With DFT (PBEsol), we obtain for the band of the antisymmetric N-H stretch of NH2 bonded to Mo (mixed with the antisymmetric N-H stretch of NH2 bonded to Si; one mode per cell) at the reacting site after the step N-MoF5* + NH3 → N-MoF4(NH2)* + HF (earlier: MoF6 binds at N-H and loses F as HF; one surface proton had also moved) on β-Si3N4(0001) with NH2 and NH coverages of 6.0 and 6.0 nm⁻² (A_cell = 1.5 nm²) (remark: such values missed their lab check in r2SCAN+rVV10; the product may have lower forms) a harmonic vibrational frequency of 3535 1/cm. With ωB97X-D3(BJ), we obtain for gaseous Zr(NMe2)4⁺ (doublet, cation of: tetrakis(dimethylamido)zirconium (TDMAZ)) a shortest centre–ligand Zr–N bond distance of 2.004 Å, a longest Zr–N distance from the central atom to a ligand of 2.281 Å, a θ_min(N–Zr–N) of 102 ° and a maximum N–Zr–N valence angle of 115 °. Calculations on a single Si atom on freestanding 1L h-BN with one V_N defect (the relaxed defect's two sides differ, and one is called the upper) with RPBE-D3(0) on r2SCAN+rVV10 geometries (remark: barely checked against measurements) yield an atomic binding energy at the strongest binding site (free-atom reference, exothermic positive) of 4.45 eV and an energy relative to an adatom on the pristine sheet (at its deepest site) of -3.79 eV. Calculations on the Cl-loss step SiH2Cl2* → SiH2Cl* + Cl* on the ScSi(010) slab (Sc/Si-terminated, bulk cell edges c < a < b) with RPBE//rev-vdW-DF2 (remark: not checked against measurements; the program warned about an electronic state) yield a ΔrE for separately adsorbed species of -0.85 eV. Calculations on the reaction PC4H11O3* + PC4H10O3* → P2C8H19O5* + H2O* at a full inhibitor layer of butylphosphonic acid (bound by BuPO3H2 → PC4H10O3* + ½ H2; 5.7 per nm²) on bare Ru(0001) slab (slab cell with a surface area of 1.57 nm²) with transition-state theory on rev-vdW-DF2//r2SCAN+rVV10 (remark: r2SCAN+rVV10 missed its lab check on layers' densities and losses; a lower path may exist; other bonds change too) yield an Arrhenius Ea of the forward reaction at 250 °C of 1.54 eV, a log10 k_fwd (k_fwd in s⁻¹) at 250 °C of -1.4 and a log10 of the forward rate per site in s⁻¹ at 250 °C, ignoring the reverse reaction of -1.4. Calculations on anatase-phase TiO2 in which 1 N and 1 F replace O atoms in a cell of 16 formula units (lowest arrangement found, stress-free, space group Pmm2, the ideal anatase cell's axes a ≤ b, single domain at 0 K and fixed strain) with DFT-LDA (remark: the same calculation in r2SCAN+rVV10 missed its lab check) yield a ΔD/(ε0 ΔE) along b between E = ±1 MV/cm of 52.1, an induced dipole moment per unit volume along b in a 1 MV/cm field of 4.52 μC/cm2 and a stored energy density at 1 MV/cm along the b axis of 2.25 J/cm³. With PBE0-D3(BJ)//ωB97X-D3(BJ), we obtain for the gas-phase ion-pair formation e⁻ + MnMe(CO)2 → Mn(CO)2⁺ + CH3⁻ + e⁻ (remark: not checked against measurements) a thermochemical threshold at 0 K of 8.77 eV. Calculations on Pd/Si-terminated Fe2P-type Pd2Si(10-10) with a flat, clean surface (1×1 lateral periodicity) with DFT (r2SCAN) (remark: not checked against measurements) yield a probability of electron reflection into another band of 0.32. With DD-RSH-CAM, we obtain for Pd at an interstitial site in zinc oxide (ZnO) (remark: a lower state may be missing; less sure for a partly filled d or f shell; the host's gap may be too wide; this method missed its lab check) a (3+/2+) charge transition level above the VBM of 0.57 eV, a (3+/2+) charge transition level below the CBM of 3.37 eV, a (2+/+) charge transition level above the VBM of 2.01 eV, a (2+/+) charge transition level below the CBM of 1.94 eV, a (+/0) charge transition level above the VBM of 2.95 eV and a (+/0) charge transition level below the CBM of 1.00 eV. With LAK on r2SCAN geometries, we obtain for an O atom (bonded to 3 In; to 4 In without the defect; 3.46 Å from the defect) at interstitial H (charge -1; as a hydroxyl; nearest metals Ga at 2.6 Å, In at 2.6 Å, Ga at 2.6 Å, In at 2.7 Å and Ga at 3.1 Å) in a-In–Ga–Zn–O with cation ratio In:Ga:Zn = 2:2:1 (remark: such values missed their lab check; a learned potential made the glass; it may ionize in a larger cell; metals trap two of the electrons, and in HSE06 such forms are almost never as stable as charge +1) an electric quadrupole coupling constant C_Q of the O-17 nucleus of -3.10 MHz. Calculations on gas-phase negative ion formation via e⁻ + InOI → InO⁻ + I with r2SCAN-D4//ωB97X-D3(BJ) (remark: not checked against measurements) yield a thermochemical threshold at 0 K of 0.07 eV. Calculations on CH3CHCH2(a) → CH2CHCH2(a) + H(a) on the Ni(111) facet with harmonic transition-state theory on rev-vdW-DF2 (remark: this method missed its lab check on barriers) yield a log10(kf/s⁻¹) at 200 °C of 9.1, a log10(kf/s⁻¹) at 300 °C of 9.8, a log10(kf/s⁻¹) at 400 °C of 10.3, a log10(k_rev/s⁻¹) at 300 °C, per site at unit coverages of 6.8 and a log10 γ at 300 °C, γ = reaction probability per gas-surface collision of 0.0. Calculations on the reaction O-H* + Hf(NMe2)4 → O-Hf(NMe2)3* + HNMe2 (Hf(NMe2)4 = tetrakis(dimethylamido)hafnium) at a full inhibitor layer of acetic acid (bound by AcOH + OH* → C2H3O2* + H2O; 0.7 per nm²) on methylated amorphous SiO2 (a model of SiOCH), with 2.8 Si-CH3 and 1.4 OH per nm² (1.45 nm² cell) with optB88-vdW//r2SCAN+rVV10 (remark: not checked against measurements; one patch of a glass that a learned potential made; the slab may have a lower form; the top may be a constrained point on the way into the layer) yield a ΔETS (vs. separated reactants) of -0.59 eV. With ωB97M-V//PBE0-D3(BJ), we obtain for the gas-phase reaction Mg(thd)2 → Mg(thd) + thd (thd: 2,2,6,6-tetramethyl-3,5-heptanedionato) (remark: not checked against measurements) an enthalpy of bond dissociation at 298 K of 542.8 kJ/mol, a ΔG (298 K, 1 bar) of 473 kJ/mol, a ΔG (500 K, 1 bar) of 422 kJ/mol and a ΔG (700 K, 1 bar) of 372 kJ/mol. Calculations on an inhibitor layer of bis(dimethylamino)dimethylsilane (bound by SiMe2(NMe2)2 → SiC6H17N2* + ½ H2) on bare Cu(111) slab (slab cell with a surface area of 1.48 nm²) with r2SCAN+rVV10 (remark: this method missed its lab check on layers' densities and losses; this layer may not form) yield a ΔE per molecule added, θ = 0 → 0.7 nm⁻² of -0.42 eV and a ΔE per molecule added, θ = 0.7 → 1.3 nm⁻² of -0.01 eV. With DFT (r2SCAN), we obtain for an O atom (bonded to 1 In and 3 Zn; 3.89 Å from the defect) at an O vacancy (charge 0; the missing O was bonded to 1 In and 3 Zn; nearest metals Zn at 1.7 Å, In at 1.9 Å, Zn at 1.9 Å, Zn at 2.2 Å and Zn at 3.0 Å) in amorphous In-Zn oxide (In:Zn = 1:3) (remark: such values missed their lab check; a learned potential made the glass; it may ionize in a larger cell) an electric quadrupole coupling constant C_Q of the O-17 nucleus of 2.66 MHz and a quadrupole asymmetry parameter η of 0.54. Calculations on SnF2(NH2)2 → SnF2(NH2) + NH2 (gas phase) with CCSD(T)//ωB97X-D3(BJ) (remark: not checked against measurements) yield a bond strength (BDE, 0 K) of 3.18 eV. With scalar-relativistic CCSD(T), we obtain for a neutral Te atom interacting with a neutral Tl atom in vacuum (lowest state found, head-on (180° c.m. scattering), c.m. energies) (remark: not checked against measurements) a r_min at 300 eV of 1.045 Å. With PBEsol ΔSCF on r2SCAN+rVV10 geometries, we obtain for a C atom (in C2H5; bonded to 2 H and C, and to Al of the surface) of reacted ZnEt2 (split into C2H5Zn (on Al) and C2H5 (on Al)) on bare Al(111) (coverage 0.91 per nm²) (remark: not checked against measurements; other products may be lower) a core-level C 1s binding-energy shift (relative to C bonded to 2 H, C and Zn in gaseous ZnEt2, after adding the adsorbate-free surface's work function) of -2.23 eV. With optB88-vdW//rev-vdW-DF2, we obtain for the reaction MoOF4(g) + 7/4 chd(g) → Mo(s) + 5/3 C6H6(g) + 1/2 CO2(g) + 4 HF(g) (chd: 1,3-cyclohexadiene) (remark: this method missed its lab check, putting depositions too far uphill) a ΔE_elec of reaction of 1.67 eV, a Gibbs reaction energy at 200 °C, all gases at 1 bar each of -0.58 eV, a Gibbs reaction energy at 300 °C, all gases at 1 bar each of -1.02 eV and a Gibbs reaction energy at 400 °C, all gases at 1 bar each of -1.46 eV. With DLPNO-CCSD(T)/CBS//B3LYP-D4 plus ωB97M-V/SMD solvation, we obtain for the aqueous cleavage of the Si-H bond of Si(OSiH3)(SiH3)2-H (a cluster model of silicon's native oxide) by F⁻ (with 3 extra explicit water molecules and 1 M etchant, via an associative route) (remark: this method missed its lab check; no saddle was found, so a constrained structure stands in for it) a relative Gibbs energy of TS1 (Si-F formation, 25 °C, separated reactants taken as zero) of 53.0 kJ/mol. With a collision-limit estimate on r2SCAN-D4//PBE0-D3(BJ), we obtain for the gas-phase reaction TaF5(PMe3) → TaF5 + PMe3 (remark: not checked against measurements) an upper-bound log10 k(p→∞) at 200 °C, with k in s⁻¹ of 4.1, an upper-bound log10 k(p→∞) at 300 °C, with k in s⁻¹ of 6.4 and an upper-bound log10 k(p→∞) at 400 °C, with k in s⁻¹ of 8.0. With DFT (r2SCAN), we obtain for a regular Ge-O bond near the interface of GeO2 on Ge(001) (1.4 Å into the amorphous GeO2 from interface 1, total charge 0, reaction: Ge-O + HF → Ge-F + H-O) (remark: one path at one site in one model; may include a change elsewhere in the stack; the bonds that change differ from those named; the reactants have a lower arrangement; not checked against measurements) a ΔEIS vs. neutral site + HF(g) of -0.26 eV. Calculations on gaseous SnH2Et (name: ethyldihydridotin) with ωB97X-D3(BJ) yield a ZPVE of 2.114 eV. With r2SCAN + spin-orbit coupling + Boltzmann transport with a constant relaxation time, we obtain for tetragonal Mo5As4 (I4/m) (r2SCAN lattice parameters and atomic positions) (remark: the same calculation in r2SCAN missed its lab check on Hall coefficients for a constant mean free path; a component's sign depends on the scattering that is assumed; so anisotropic that a polycrystal's value can lie far from the mean) an ordinary RH (B ∥ a, B → 0, 295 K) of -3.88 ×10⁻¹⁰ m³/C, an ordinary Hall coefficient R0 in the low-field limit (T = 295 K, H ∥ c, negative for electrons) of -0.916 ×10⁻¹⁰ m³/C and a 295 K ordinary Hall coeff. (low field, avg. over directions, − for electrons, + for holes) of -2.89 ×10⁻¹⁰ m³/C. With r2SCAN on r2SCAN+rVV10 geometries, we obtain for the reaction As-Se + H2O → As-OH + H-Se of one molecule with one As-Se bond in amorphous As2Se3 (mean over 3 typical bonds) (remark: barely checked against measurements; a learned potential made the glass; probably about 0.2 eV too low, to judge by coupled cluster on molecules; at some sites the attacked bond doesn't fully break) a TS energy (relative to the isolated molecule and bare glass) of 1.46 eV and an Ea (from the molecule's lowest state next to the bond) of 1.52 eV. With hybrid DFT (HSE06), we obtain for tetragonal Hf0.5Zr0.5O2:La,Ta (P42/nmc, 3.12% La and 3.12% Ta relative to all cations) (no applied stress, one SQS realization with cell contents Hf15Zr15LaTaO64) (remark: not checked against measurements) a theoretical band gap Eg (counting any defect levels) of 5.66 eV. Calculations on one Pd atom on a substrate-free 1T-SnS2 single layer with an isolated S vacancy in the upper atomic plane of S (relaxed adsorption configuration, approached from below) with r2SCAN+rVV10 yield a net atomic charge of Pd from Bader analysis of 0.10 e, a Hirshfeld moment on Pd of 0.00 μ_B, a net spin moment of 0 μ_B, a closest Pd–S distance of 2.29 Å and a closest Pd–Sn distance of 2.58 Å. With LAK on r2SCAN geometries, we obtain for an O atom (bonded to 2 In and 1 Zn; 3.06 Å from the defect) at an O vacancy holding one H (charge -1; as H on metal; the missing O was bonded to 3 In and 1 Zn; nearest metals Ga at 1.6 Å, In at 1.7 Å, In at 2.4 Å, Zn at 3.0 Å and In at 3.6 Å) in a-In–Ga–Zn–O with cation ratio In:Ga:Zn = 2:1:1 (remark: such values missed their lab check; a learned potential made the glass; metals trap two of the electrons, and in HSE06 such forms are almost never as stable as charge +1) an electric quadrupole coupling constant C_Q of the O-17 nucleus of 3.76 MHz. With r2SCAN+rVV10, we obtain for polar Pca2₁ Hf0.5Zr0.5O2 with cation-site fractions of 3.12% Ge and 3.12% Ti (no applied stress, one SQS realization with cell contents Hf15Zr15GeTiO64) (remark: not checked against measurements) a theoretical band gap Eg (counting any defect levels) of 3.38 eV. With DFT-LDA, we obtain for a parallel bilayer of InSe in AbbA AbbA stacking (0.5 GPa out-of-plane compression, bottom-to-top site notation, anions capitalized) (remark: not checked against measurements) an energy (enthalpy) relative to AbbA BccB stacking of 115.89 meV per unit cell and an interlayer separation measured between the facing planes of atoms of 3.588 Å. Calculations on gaseous Ru(OAc)3⁺ (triplet, cation of: tris(acetato)ruthenium) with B2GP-PLYP-D3(BJ)//ωB97X-D3(BJ) (remark: the singlet is spin-contaminated, so the true gap is probably about twice this) yield a ΔE_elec(singlet − triplet) of 0.39 eV.